r2SCAN+rVV10 gives Cr3C2 (001) [Pnma]/Ta2C (0001) [P-3m1] a W_sep of 5.46 J/m^2, a d_min (film–substrate) of 2.40 Å and a contact potential difference (CPD) of -0.166 eV.
r2SCAN+rVV10 predicts that TaGe2 (10-10) [P6_222]/Pd (110) [Fm-3m], lattice match 2 has a W_sep of 4.71 J/m^2, a d_min (film–substrate) of 2.56 Å and a contact potential difference (CPD) of -0.859 eV.
r2SCAN+rVV10 predicts that NiSb2 (101) [Pnnm]/MoP (10-10) [P-6m2] has a W_sep of 1.41 J/m^2, a d_min (film–substrate) of 2.35 Å and a contact potential difference (CPD) of -0.667 eV.
r2SCAN+rVV10 predicts that Li (110) bonded to W-terminated WC (0001) has a W_sep of 2.18 J/m^2, a W_adh (upper limit 2 × metal surface energy) of 1.10 J/m^2, a contact angle θ of 0 deg and an interlayer distance at the interface of 2.45 Å.
r2SCAN+rVV10 predicts that Ta2Si (101) [I4/mcm]/LaTe (100) [Fm-3m], lattice match 2 has a W_sep of 1.70 J/m^2, a d_min (film–substrate) of 2.82 Å and a contact potential difference (CPD) of 1.21 eV.
r2SCAN+rVV10 predicts that P-4m2 InGaP2(112) [zincblende (110)] on Pna21 ZnGeN2(010) has a W_sep of 1.55 J/m^2, a d_min (film–substrate) of 1.72 Å and a dipole potential step across the interface of -0.181 eV.
r2SCAN+rVV10 predicts that RbAgO (110) [I4/mmm]/Ta3N5 (001) [Cmcm] has a W_sep of 1.62 J/m^2, a d_min (film–substrate) of 2.06 Å and a dipole potential step across the interface of -3.43 eV.
r2SCAN+rVV10 gives ThNi2 (10-11) [P6/mmm]/W (110) [Im-3m], lattice match 2 a W_sep of 4.38 J/m^2, a d_min (film–substrate) of 2.47 Å and a contact potential difference (CPD) of -1.60 eV.
r2SCAN+rVV10 gives Al (111) [Fm-3m]/Al2TiO5 (011) [Cmcm] (remark: this method failed a lab check: work of separation) a W_sep of 0.462 J/m^2.
r2SCAN+rVV10 predicts that La2O3 (110) [Ia-3]/InP (110) [F-43m] has a W_sep of 1.30 J/m^2, a d_min (film–substrate) of 2.12 Å and a dipole potential step across the interface of -2.67 eV.
r2SCAN+rVV10 predicts that Fm-3m TiC(100) on P-3m1 Ge2Sb2Te5(0001) (remark: this method failed a lab check: work of separation) has a W_sep of 0.448 J/m^2.
r2SCAN+rVV10 gives TbHg (110) [Pm-3m]/TiC (100) [Fm-3m] a W_sep of 2.30 J/m^2, a d_min (film–substrate) of 2.33 Å and a contact potential difference (CPD) of -0.911 eV.
r2SCAN+rVV10 gives CaF2 (111) [Fm-3m]/La2O3 (0001) [P-3m1] a W_sep of 1.46 J/m^2, a d_min (film–substrate) of 2.43 Å and a dipole potential step across the interface of 0.601 eV.
r2SCAN+rVV10 gives ZrO2 (001) [P4_2/nmc]/Y3TaO7 (010) [C222_1], lattice match 2 a W_sep of 1.68 J/m^2, a d_min (film–substrate) of 2.12 Å and a dipole potential step across the interface of -0.193 eV.
r2SCAN+rVV10 predicts that Cd (0001) bonded to YVO4 (110) (remark: this method failed a lab check: a work of adhesion's change between two substrates) has a W_sep of 0.440 J/m^2, a W_adh (upper limit 2 × metal surface energy) of 0.443 J/m^2 and a contact angle θ of 92.1 deg.
r2SCAN+rVV10 predicts that PbSe (111) [Fm-3m]/PdP2O6 (210) [Pmna] has a W_sep of 0.842 J/m^2, a d_min (film–substrate) of 2.60 Å and a dipole potential step across the interface of -3.30 eV.
r2SCAN+rVV10 gives BaZnF4 (010) [Cmc2_1]/CuInS2 (101) [I-42d] a W_sep of 0.337 J/m^2, a d_min (film–substrate) of 2.10 Å and a dipole potential step across the interface of -0.467 eV.
r2SCAN+rVV10 gives Bi (01-12) [R-3m]/Hf (0001) [P6_3/mmc] a W_sep of 2.48 J/m^2, a d_min (film–substrate) of 3.03 Å and a contact potential difference (CPD) of -0.519 eV.
r2SCAN+rVV10 gives LaGa2 (10-12) [P6/mmm]/AgAlSe2 (101) [I-42d] (remark: this method failed a lab check: work of separation) a W_sep of 1.75 J/m^2.
r2SCAN+rVV10 predicts that F-43m InAs(110) on P42/mnm TiO2(110) has a W_sep of 0.235 J/m^2, a d_min (film–substrate) of 1.80 Å and a dipole potential step across the interface of -1.05 eV.
r2SCAN+rVV10 predicts that Ga2O3 (01-12) [R-3c]/Ta3N5 (110) [Cmcm] has a W_sep of 1.75 J/m^2, a d_min (film–substrate) of 1.87 Å and a dipole potential step across the interface of -0.276 eV.
r2SCAN+rVV10 predicts that SrCaGe (100) [Pnma]/TiS3 (10-1) [P2_1/m] has a W_sep of 1.57 J/m^2, a d_min (film–substrate) of 2.36 Å and a dipole potential step across the interface of -2.40 eV.
r2SCAN+rVV10 gives Im-3 IrAs3(110) on Pn-3m Cu2O(110) a W_sep of 1.71 J/m^2, a d_min (film–substrate) of 2.21 Å and a dipole potential step across the interface of -0.130 eV.
r2SCAN+rVV10 gives P31c Si3N4(10-10) on Ia-3 La2O3(110) a W_sep of 2.33 J/m^2, a d_min (film–substrate) of 1.62 Å and a dipole potential step across the interface of 3.16 eV.